{"compound": "Rh(CH3)(CO)2* + H* -> Rh(CO)2* + CH4* on Rh (100)", "method": "optB88-vdW//rev-vdW-DF2", "remark": "this method puts whole depositions too far uphill", "reaction energy at infinite separation of the adsorbed species [eV]": -0.19}